Simulation summary

When Mo2Se2Te6WZr in Pm is calculated with rev-vdW-DF2, the a-axis lattice constant is 6.164 Å, the lattice parameter b is 3.519 Å, the unit cell dimension c is 13.94 Å, the mass per unit volume is 7.635 g/cm^3, the mean distance to the closest neighbouring atom is 2.673 Å and the conventional unit-cell parameter β is 90.04 degrees.

When Au2CoCuPd2 in Pm ((001) biaxial strain, ε = -2%) is calculated with DFT-PBE, the volume is 15 Å3/atom.

We ran PBE0 on Ge3Sn in P-3m1 (-0.8% biaxial strain in the (0001) plane) (remark: doubtful: the step to a band edge, which was taken from another method's bands, may not hold here) and found that its theoretical smallest valence-to-conduction band gap at the same k-point is 0.295 eV.

When PbVO3 in P4mm (+2.25% biaxial strain in the (001) plane, other dimensions held) is calculated with DFT (r2SCAN), the net spin moment is 0.0 μ_B/atom.

We ran DFT-PBEsol on a nanosheet of CSeW (+1.5% equibiaxial in-plane strain) and found that its strain energy is 5.490 meV/atom and its average in-plane stress σ2D (+ tensile, − compressive) is 2.653 N/m.

When a sheet of SnSb2Te4 is calculated with HSE03, the valence band maximum below the vacuum level is 5.2 eV.

We ran DFT (r2SCAN) on NaS in P63/mmc and found that its N(E) within ~0.2 eV of EF is 1.939 states/eV per atom, its average electron speed at the Fermi level is 1.272 10⁵ m/s and its E − E(P-62m) is 675.5 meV/atom.

We ran MACE-MPA-0 (machine-learned potential) on NbS6SbSr in P312 (uniaxial [0001] strain of +1.5%) and found that its volume is 26 Å3/atom.

When GaP4Sb3 in Cm is calculated with vdW-DF-cx, the theoretical Eg is 0.0 eV.

When alpha-Al2O3 in R-3c (at 7.5 GPa) is calculated with PBE+D3(BJ), the theoretical smallest valence-to-conduction band gap at the same k-point is 6.487 eV. In experiments on Al2O3 (α (sapphire), R-3c) at ambient pressure, the band gap is 8.8 eV.

When ordered Hf0.25Zr0.75N in R-3m is calculated with PET-MAD-S 1.6 (machine-learned potential), the C44 is 168.8 GPa.

We ran PET-OMat-S (machine-learned potential) on La2GaAl2As in Imm2 (+2.4% biaxial strain in the (001) plane, other dimensions held) and found that its strain energy is 11.40 meV/atom and its mean in-plane stress σ∥ (positive = tensile) is 3.000 GPa.